Simulation summary

PBEsol gives Al5Ni2TaTi2 (P4/mbm) a density of states within about 0.4 eV of the Fermi energy of 0.635 states/eV per atom. HSE06 predicts that Pb_Na (site 2 of 2) in BiInNa2Se4 (P2/m) (with 25% lead) has a calculated maximum gap around the Fermi energy of 0.462 eV and a calculated energy of the lowest unoccupied state relative to the highest occupied state of 0.000 eV. HSE06 predicts that Nb substituting for Ta in Ta2V3Ni (R-3m) (1 in 8) (remark: doubtful: it includes the strain energy of another functional's geometry) has a substitutional energy of 0.19 eV. r²SCAN+D3(BJ) predicts that Hf3S4Se4Ti (P-3m1) has an a of 3.641 Å and a lattice constant c of 24.03 Å. r2SCAN predicts that MnV3 (Pm-3n) has a density of states within about 0.4 eV of the Fermi energy of 1.057 states/eV per atom. PBEsol predicts that Ga_Al in AgAlScZn (F-43m) (1-in-8 replacement) has a density of states within about 0.4 eV of the Fermi energy of 0.320 states/eV per atom. r2SCAN gives the (11-20) surface plane of AsPtSr (P-6m2) (thickness t = 8.5 Å) a WF of 3.59 eV. PBEsol gives the (1 1 0) surface plane of CaGe2Zn3 (C2/m) (thickness t = 7.8 Å) a surface energy γ of 0.80 J/m². mBEEF predicts that Pt8Te (I4/mmm) has a density of states within about 0.2 eV of the Fermi energy of 0.919 states/eV per atom. PET-OMat-S (machine-learned potential) predicts that In3Ir2Mg3Pd (P-62m) has an elastic constant C44 of 43.81 GPa, a Poisson's ratio (Voigt–Reuss–Hill average) of 0.329, an isotropic aggregate V_P of 4.021 km/s, a transverse acoustic velocity v_T in polycrystalline form of 2.032 km/s and a Debye temperature from elastic constants of 256.2 K. r²SCAN+rVV10+SOC gives the (1 1 0) surface plane of NbPt2 (I4/mmm) (thickness t = 9.6 Å) a WF of 4.94 eV. MS0 gives I substituting for Br in Sr3AsClBr2 (P4/mmm) (1 in 8) (remark: doubtful: it includes the strain energy of another functional's geometry) a substitutional energy of 0.81 eV. PBEsol+DMFT gives LaPdNiSb2 (P4/nmm) a calculated band gap E_g of 0.00 eV. PET-OMat-S (machine-learned potential) gives LaPdSiZn2 (Imm2) a Hill shear modulus of 31.24 GPa, a modulus of elasticity (Hill average) of 83.83 GPa, a Poisson's ratio (Voigt–Reuss–Hill average) of 0.342, an isotropic aggregate V_P of 4.307 km/s, a transverse acoustic velocity v_T in polycrystalline form of 2.113 km/s and a Debye temperature from elastic constants of 263.9 K. HSE06 predicts that neutral Pb_Fe (site 2 of 2) in Fe2O14P4Pb (P-1) (42-atom simulation cell, with respect to the elemental phases) (remark: not the ground state) has a defect formation energy of 3.86 eV. HSE06 gives Hg_Ag (site 4 of 6) in Ag3AuIn2 (P3m1) (1-in-24 replacement) a density of states within about 0.4 eV of the Fermi energy of 0.289 states/eV per atom. HSE06 predicts that neutral Va_B (site 1 of 2) in B8ScV3 (P6/mmm) (48-atom simulation cell, with respect to the elemental phases) (remark: doubtful: it includes the strain energy of another functional's geometry) has a defect formation energy of 2.53 eV. SOGGA gives a neutral In-on-Nb antisite in Mg2NbRh4In (P4/mmm) (32-atom cell, from the pure elements) (remark: doubtful: it includes the strain energy of another functional's geometry) a defect formation energy of -0.19 eV. rev-vdW-DF2 predicts that neutral At_Cd (site 1 of 2) in At2Cd (R-3m) (calculated in a cell of 24 atoms) (remark: doubtful: the moment doesn't fit the electron count, so bands are partly filled on this k-mesh) has a total spin magnetic moment of the cell of 0.556 Bohr magnetons and a largest on-site spin moment of 0.180 Bohr magnetons. HSEsol gives the (10-10) surface plane of In5Sn (R32) (thickness t = 4.9 Å) a WF of 4.23 eV. HSE06 predicts that a (110) film of MnAu8Cu2 (about 8 Å thick (on the ordered crystal's own axes), with Hg for the outermost Au) has a calculated band gap E_g of 0.00 eV. r2SCAN predicts that neutral Mn_Ni in CoFe4MnNi2 (P2/m) (calculated in a cell of 32 atoms) has a density of states within about 0.4 eV of the Fermi energy of 0.861 states/eV per atom, a spin polarisation near the Fermi level of -46.94 %, a total spin magnetic moment of the cell of 69.71 Bohr magnetons and a largest on-site spin moment of 3.224 Bohr magnetons. r2SCAN gives the (001) surface of NaFeF3 (Pnma) (8.1 Å film) a net spin moment of 0.80 μ_B/atom. HSE06 predicts that Re_Pd in CdI2-type palladium ditelluride (1-in-9 replacement) has a density of states within about 0.4 eV of the Fermi energy of 0.369 states/eV per atom.